First-principles data

Q: What does r2SCAN give for tetragonal Zr$_4$AlGe (space group I422) (without spin polarization)?
A: The volume is 20.5 Å^3/atom.